FeNi5 [P-62m] was studied in PBEsol+SOC, where its DOS within ~0.2 eV of E_F equals 1.059 states/eV per atom, its highest spin magnetic moment among all atomic sites equals 2.701 μ_B and its maximum absolute site-resolved orbital moment m_orb equals 0.046 μ_B.
Ca3LaTe4 [Cmmm] (lattice fixed to that of Ca3LaSe4) was studied in LAK, where its DOS within ~0.2 eV of E_F equals 0.223 states/eV per atom.
Within DFT (LDA), Sc4PSe3 [I4/mmm] (lattice fixed to that of Sc4AsSe3) is found to have a DOS within ~0.2 eV of E_F of 0.467 states/eV per atom.
PtAg3 [I4/mmm] (lattice fixed to that of PtZn3) was studied in DFT-PBEsol, where its DOS within ~0.2 eV of E_F equals 0.293 states/eV per atom, its mean Fermi velocity ⟨v_F⟩ equals 9.313 10⁵ m/s, its modulus of rigidity (Hill average) equals 74.65 GPa, its E_VRH equals 208.8 GPa, its elastic modulus C11 equals 399.7 GPa and its elastic modulus C12 equals 366.6 GPa.
Within DFT-r2SCAN, TaNbIr6 [P-6m2] ((0001) plane strained biaxially by +3%) is found to have a DOS within ~0.2 eV of E_F of 0.384 states/eV per atom, an E_strained − E_unstrained of 53.80 meV atom⁻¹ and an average in-plane normal stress (+ tensile, − compressive) of 17.91 GPa.
InGaAlP3 [I4mm] was studied in r2SCAN-L, where its DOS within ~0.2 eV of E_F equals 0.281 states/eV per atom.
Within vdW-DF-cx, Y2AuAg3 [P4mm] is found to have a DOS within ~0.2 eV of E_F of 0.392 states/eV per atom.
Y3Ni4Zn2 [C2/m] was studied in r2SCAN+rVV10, where its DOS within ~0.2 eV of E_F equals 0.554 states/eV per atom.